Calculated properties

Formula; Case; Functional; Remark; Result
gas-phase reaction RhCl(CO)2 + N2H4 → Rh(NH2NH)(CO)2 + HCl; -; transition-state theory with Eckart tunneling on CCSD(T)//ωB97X-D3(BJ); "the same calculation in ωB97M-V missed its lab check on rates; overstated, as the saddle lies below the reactants; the pair may be trapped as a complex; its basis overbinds saddles with such heavy atoms, so the barrier is probably too low"; "log10(k∞/cm³ molecule⁻¹ s⁻¹) at 100 °C -9.4; log10(k∞/cm³ molecule⁻¹ s⁻¹) at 200 °C -10.0; log10(k∞/cm³ molecule⁻¹ s⁻¹) at 300 °C -10.9; log10(k∞/cm³ molecule⁻¹ s⁻¹) at 400 °C -11.6"
gas-phase protolysis IrCp(CO)2 + HCOOH → Ir(HCOO)(CO)2 + CpH; -; transition-state theory with Eckart tunneling on r2SCAN-D4//ωB97X-D3(BJ); "the same calculation in ωB97M-V missed its lab check on rates; part of the path wasn't followed, so the barrier may be higher"; "log10(k∞/cm³ molecule⁻¹ s⁻¹) at 100 °C -23.4; log10(k∞/cm³ molecule⁻¹ s⁻¹) at 200 °C -21.6; log10(k∞/cm³ molecule⁻¹ s⁻¹) at 300 °C -20.4; log10(k∞/cm³ molecule⁻¹ s⁻¹) at 400 °C -19.6"
gas-phase reaction Hf(MeCp)2(CH3)2 + Si(OH)2(OSiH3)2 → Hf(OSi(OH)(OSiH3)2)(MeCp)(CH3)2 + MeCpH; "second reactant: a molecular model of a geminal silanol; surface modeled: silica; MeCpH: 1-methylcyclopentadiene"; transition-state theory with Eckart tunneling on ωB97M-V//ωB97X-D3(BJ); "not checked against measurements; part of the path wasn't followed, so the barrier may be higher"; "log10(k∞/cm³ molecule⁻¹ s⁻¹) at 100 °C -23.7; log10(k∞/cm³ molecule⁻¹ s⁻¹) at 200 °C -22.5; log10(k∞/cm³ molecule⁻¹ s⁻¹) at 300 °C -21.6; log10(k∞/cm³ molecule⁻¹ s⁻¹) at 400 °C -21.0"
gas-phase protolysis RhCp(CO)2 + N2H4 → Rh(NH2NH)(CO)2 + CpH; -; transition-state theory with Eckart tunneling on PBE0-D3(BJ)//ωB97X-D3(BJ); the same calculation in ωB97M-V missed its lab check on rates; "log10(k∞/cm³ molecule⁻¹ s⁻¹) at 100 °C -31.0; log10(k∞/cm³ molecule⁻¹ s⁻¹) at 200 °C -27.5; log10(k∞/cm³ molecule⁻¹ s⁻¹) at 300 °C -25.2; log10(k∞/cm³ molecule⁻¹ s⁻¹) at 400 °C -23.6"
gas-phase reaction WF6 + Si(NH2)(OSiH3)3 → W(NHSi(OSiH3)3)F5 + HF; "second reactant: a molecular model of an amino group on oxide; surface modeled: silicon oxynitride"; transition-state theory with Eckart tunneling on PW6B95-D3(BJ)//ωB97X-D3(BJ); not checked against measurements; "log10(k∞/cm³ molecule⁻¹ s⁻¹) at 100 °C -28.4; log10(k∞/cm³ molecule⁻¹ s⁻¹) at 200 °C -25.9; log10(k∞/cm³ molecule⁻¹ s⁻¹) at 300 °C -24.2; log10(k∞/cm³ molecule⁻¹ s⁻¹) at 400 °C -23.1"
gas-phase oxygen transfer Ir(acac)(CO)2 + N2O → IrO(acac)(CO)2 + N2; acac: acetylacetonate; transition-state theory with Eckart tunneling on PBE0-D3(BJ)//ωB97X-D3(BJ); the same calculation in ωB97M-V missed its lab check on rates; "log10(k∞/cm³ molecule⁻¹ s⁻¹) at 100 °C -39.3; log10(k∞/cm³ molecule⁻¹ s⁻¹) at 200 °C -33.7; log10(k∞/cm³ molecule⁻¹ s⁻¹) at 300 °C -30.0; log10(k∞/cm³ molecule⁻¹ s⁻¹) at 400 °C -27.4"
the gas-phase abstraction AlCl3 + SiH3 → AlCl2 + SiH3Cl; -; transition-state theory with Eckart tunneling on PW6B95-D3(BJ)//ωB97X-D3(BJ); -; "log10(k∞/cm³ molecule⁻¹ s⁻¹) at 100 °C -15.5; log10(k∞/cm³ molecule⁻¹ s⁻¹) at 200 °C -15.0; log10(k∞/cm³ molecule⁻¹ s⁻¹) at 300 °C -14.7; log10(k∞/cm³ molecule⁻¹ s⁻¹) at 400 °C -14.5"
gas-phase reaction NH3 + cyclo[CH2SiH2CH2SiH2] → CH3SiH2CH2SiH2NH2; "second reactant: a molecular model of a carbosilane ring of two Si; surface modeled: a low-k organosilicate"; transition-state theory with Eckart tunneling on PW6B95-D3(BJ)//ωB97X-D3(BJ); not checked against measurements; "log10(k∞/cm³ molecule⁻¹ s⁻¹) at 100 °C -32.1; log10(k∞/cm³ molecule⁻¹ s⁻¹) at 200 °C -28.1; log10(k∞/cm³ molecule⁻¹ s⁻¹) at 300 °C -25.4; log10(k∞/cm³ molecule⁻¹ s⁻¹) at 400 °C -23.5"
gas-phase reaction Mo(MeCp)(CO)2(NO) + Si(OH)4 → Mo(OSi(OH)3)(CO)2(NO) + MeCpH; "second reactant: a molecular model of a silanol, in a model with no Si-H; surface modeled: silica; MeCpH: 1-methylcyclopentadiene"; transition-state theory with Eckart tunneling on r2SCAN-D4//ωB97X-D3(BJ); "not checked against measurements; another of the model's groups binds in the highest saddle, which may lie too low; part of the path wasn't followed, so the barrier may be higher"; "log10(k∞/cm³ molecule⁻¹ s⁻¹) at 100 °C -28.3; log10(k∞/cm³ molecule⁻¹ s⁻¹) at 200 °C -25.8; log10(k∞/cm³ molecule⁻¹ s⁻¹) at 300 °C -24.2; log10(k∞/cm³ molecule⁻¹ s⁻¹) at 400 °C -23.0"
gas-phase reaction MoO2Br2 + Si(OCH3)(OSiH3)3 → MoO2(OSi(OSiH3)3)Br + CH3Br; "second reactant: a molecular model of a methoxy group; surface modeled: silica"; transition-state theory with Eckart tunneling on PW6B95-D3(BJ)//ωB97X-D3(BJ); not checked against measurements; "log10(k∞/cm³ molecule⁻¹ s⁻¹) at 100 °C -42.7; log10(k∞/cm³ molecule⁻¹ s⁻¹) at 200 °C -37.3; log10(k∞/cm³ molecule⁻¹ s⁻¹) at 300 °C -33.7; log10(k∞/cm³ molecule⁻¹ s⁻¹) at 400 °C -31.2"
gas-phase oxygen transfer RhCp + N2O → RhOCp + N2; -; transition-state theory with Eckart tunneling on PBE0-D3(BJ)//ωB97X-D3(BJ); "the same calculation in ωB97M-V missed its lab check on rates; needs a change of spin, so may be far slower; overstated, as the saddle lies below the reactants"; "log10 k (k in cm³ molecule⁻¹ s⁻¹, 100 °C, triplet path, high-pressure limit) -10.2; log10 k (k in cm³ molecule⁻¹ s⁻¹, 200 °C, triplet path, high-pressure limit) -10.7; log10 k (k in cm³ molecule⁻¹ s⁻¹, 300 °C, triplet path, high-pressure limit) -11.0; log10 k (k in cm³ molecule⁻¹ s⁻¹, 400 °C, triplet path, high-pressure limit) -11.2"
gas-phase reaction Si(CH3)2(N(CH3)2)2 + SiH3OH → Si(CH3)2(OSiH3)(N(CH3)2) + HN(CH3)2; "second reactant: a molecular model of a lone silanol, in its smallest model; surface modeled: silica"; transition-state theory with Eckart tunneling on ωB97M-V//ωB97X-D3(BJ); "not checked against measurements; part of the path wasn't followed, so the barrier may be higher"; "log10(k∞/cm³ molecule⁻¹ s⁻¹) at 100 °C -22.2; log10(k∞/cm³ molecule⁻¹ s⁻¹) at 200 °C -20.8; log10(k∞/cm³ molecule⁻¹ s⁻¹) at 300 °C -19.9; log10(k∞/cm³ molecule⁻¹ s⁻¹) at 400 °C -19.3"
TaCl5 + CH3CH(CH3)OH → Ta(CH3CH(CH3)O)Cl4 + HCl (protonolysis, gas phase); -; transition-state theory with Eckart tunneling on ωB97M-V//ωB97X-D3(BJ); "this method missed its lab check on rates; overstated, as the saddle lies below the reactants"; "log10(k∞/cm³ molecule⁻¹ s⁻¹) at 100 °C -12.9; log10(k∞/cm³ molecule⁻¹ s⁻¹) at 200 °C -13.4; log10(k∞/cm³ molecule⁻¹ s⁻¹) at 300 °C -13.7; log10(k∞/cm³ molecule⁻¹ s⁻¹) at 400 °C -13.9"
gas-phase reaction HfCp2Cl2 + SiH(OSiH3)3 → HfHCp2Cl + SiCl(OSiH3)3; "second reactant: a molecular model of a hydride; surface modeled: silica"; transition-state theory with Eckart tunneling on PBE0-D3(BJ)//ωB97X-D3(BJ); "not checked against measurements; part of the path wasn't followed, so the barrier may be higher"; "log10(k∞/cm³ molecule⁻¹ s⁻¹) at 100 °C -28.1; log10(k∞/cm³ molecule⁻¹ s⁻¹) at 200 °C -25.7; log10(k∞/cm³ molecule⁻¹ s⁻¹) at 300 °C -24.1; log10(k∞/cm³ molecule⁻¹ s⁻¹) at 400 °C -23.0"
gas-phase reaction NbCl5 + H2O2 → Nb(OOH)Cl4 + HCl; -; transition-state theory with Eckart tunneling on CCSD(T)//ωB97X-D3(BJ); "the same calculation in ωB97M-V missed its lab check on rates; its basis overbinds saddles with such heavy atoms, so the barrier is probably too low"; "log10(k∞/cm³ molecule⁻¹ s⁻¹) at 100 °C -17.0; log10(k∞/cm³ molecule⁻¹ s⁻¹) at 200 °C -16.3; log10(k∞/cm³ molecule⁻¹ s⁻¹) at 300 °C -15.8; log10(k∞/cm³ molecule⁻¹ s⁻¹) at 400 °C -15.5"
gas-phase abstraction from WO2Cl2 by SiH3 to form WO2Cl and SiH3Cl; -; transition-state theory with Eckart tunneling on CCSD(T)//ωB97X-D3(BJ); "not checked against measurements; overstated, as the saddle lies below the reactants; strong spin-orbit coupling is left out; its basis overbinds saddles with such heavy atoms, so the barrier is probably too low"; "log10(k∞/cm³ molecule⁻¹ s⁻¹) at 100 °C -13.3; log10(k∞/cm³ molecule⁻¹ s⁻¹) at 200 °C -13.3; log10(k∞/cm³ molecule⁻¹ s⁻¹) at 300 °C -13.3; log10(k∞/cm³ molecule⁻¹ s⁻¹) at 400 °C -13.3"